{"compound": "NbW2Mo2", "space_group": "I4mm, tetragonal", "system": "Pb substituting for Mo (next to 4 Nb and 4 W), 25% Pb", "method": "r²SCAN", "density of states within about 0.4 eV of the Fermi level [states/eV per atom]": 0.698}
{"compound": "CSi3", "space_group": "R-3, rhombohedral", "method": "GGA-PBEsol", "remark": "doubtful", "density of states within about 0.4 eV of the Fermi level [states/eV per atom]": 0.140}